First-principles data

| crystal | symmetry | case | theory | remark | result |
|---|---|---|---|---|---|
| C | Fd-3m | Al on C's site next to Mg on C's site, charge 0, spin 1/2, about Cs symmetry, nucleus: C with 3 C at 1.48 to 1.63 Å, 1 Mg at 1.83 Å and 1 Al at 2.23 Å, 3.02 Å from the atom with the most spin, mean of 2 alike | r²SCAN on HSE06 geometries | in a test radical the isotropic part was over 25% off the all-electron value | isotropic ¹³C hyperfine coupling constant 20.8 MHz; b(¹³C) (where A∥ = a + 2b) 8.77 MHz |
| zinc-blende SiGe | F-43m | Sn on Ge's site next to a vacancy of Si, an ordered alloy, charge +1, spin 1/2, about Cs symmetry, nucleus: Si with 4 Ge at 2.40 Å, 6.09 Å from the atom with the most spin, mean of 2 alike | r²SCAN on HSE06 geometries | sensitive to the k-mesh; the isotropic part lacks core polarization | isotropic ²⁹Si hyperfine parameter A_iso -8.10 MHz; ²⁹Si anisotropic HFCC A_aniso (A∥ = A_iso + 2A_aniso) -1.87 MHz |
| SiO2(101) (α-cristobalite, 4.9 single silanols/nm²) | - | band of the Si-O stretch of OH bonded to Hf and Si (one mode per cell) at the reacting site after the step Ge-O-H* + Hf(NMe2)4 → Ge-O-Hf(NMe2)3* + HNMe2 (earlier: GeCl4 binds at O-H and loses Cl as HCl, then H2O replaces the grafted group's Cl with OH, releasing HCl (three times)), 1.6 nm² supercell | rev-vdW-DF2 | such values missed their lab check in r2SCAN+rVV10; the product may have lower forms | harmonic frequency 849 1/cm |
| low-density amorphous InGaZnO4 (5.24 g/cm³) | - | O atom (neighbours Ga at 1.84 Å (which has 4 O), Zn at 1.85 Å (3 O), Zn at 1.90 Å (3 O); 2.82 Å from the defect) at an O vacancy (charge 0; the missing O was bonded to 1 In and 3 Zn; nearest metals Zn at 1.8 Å, In at 1.9 Å, Zn at 2.3 Å and Zn at 2.7 Å), 1 eV broadening applied, energy calibrant: measured ZnO peak | r²SCAN with half a core hole | such values missed their lab check; a learned potential made the glass | O K-edge onset energy (σ = 0.25 Mb) 532.34 eV; absorption-weighted mean photon energy ⟨E⟩ at the O K edge from 528 to 548 eV 539.13 eV; X-ray absorption peak energy E_p (O K edge, 1st of 4 peaks) 535.6 eV; energy of the 2nd of 4 peaks in the O K-edge XANES 540.5 eV; O K-edge absorption peak energy (3rd of 4 peaks) 543.0 eV; 4th peak energy in O K-XANES (of 4 peaks) 545.3 eV |
| β-Si3N4 (0001) facet functionalized with NH2 at 6.0/nm² and NH at 6.0/nm² | - | intact adsorbed Mo(NtBu)2(NMe2)2, surface coverage 0.67 nm⁻² | r²SCAN on r²SCAN+rVV10 geometries | - | change in vacuum level on adsorption (after minus before) -0.21 eV |
| single oxygen vacancy flanked by 2 N that substitute for 2 O, near the interface of amorphous SiO2 on amorphous InGaZnO4 | - | in the amorphous InGaZnO4, 3.3 Å away from interface 1 | HISS | one site in one model; includes a wider rearrangement of the stack; an unsure charge correction; the same calculation in HSE06 missed its lab check | defect level (+6/+5) above E_V of a-InGaZnO4 2.04 eV |
| Au | Fm-3m | substitutional Fe | optB86b-vdW on r²SCAN geometries | not checked against measurements | Fe defect formation energy (reference: elemental bulk Fe) 0.59 eV |
| the aqueous reaction NH2OH + GeH(OH)2(GeH3) → GeH(OH)2(ONH2) + GeH4 | - | undissociated molecules at 1 mol/L in pure water, no explicit solvent | r²SCAN-D4/SMD//B3LYP-D4 | checked against only a few measurements | Δ_rG(25 °C) -10.5 kJ/mol |